{"formula": "CsCdSbTe3", "sg": "Cmcm", "xc": "r2SCAN+rVV10", "magnetic moment [μ_B/atom]": 0.00}